mTASK predicts that Ga2PbBr6 in R3 has a harmonic average of the effective mass of holes over crystal directions of 1.451 m0. DFT-PBEsol predicts that rhombohedral ordered Cd0.6Hg0.4Te in R3m has an enthalpy of formation of -0.29 eV atom⁻¹. DFT-PBEsol predicts that rhombohedral Li4BaSb2 in R-3m has an enthalpy of formation of -0.80 eV atom⁻¹. DFT-PBEsol gives CsInC2S6 in R-3 a compression modulus of 24 GPa. rev-vdW-DF2 predicts that CaLa2PtN in P4/mmm has an average DOS within approximately ±0.2 eV of the Fermi level of 0.859 states/eV per atom. DFT-PBEsol predicts that orthorhombic La2S2Te in Immm has a computed smallest direct gap of 2.165 eV. hybrid DFT (HSE06) predicts that Ga3Al2As3P2 in Cm (+1.5% shear strain between [001] and [010]) has a minimum optical phonon frequency ω_min at the Γ point (imaginary modes negative) of 74.72 cm-1. DFT (r2SCAN) predicts that orthorhombic RuMo3CN in Imm2 has an average DOS within approximately ±0.2 eV of the Fermi level of 0.474 states/eV per atom, an unscreened plasma energy averaged over polarisation directions of 3.418 eV and a directionally averaged resistivity–mean free path product of 15.89 10⁻¹⁶ Ω m².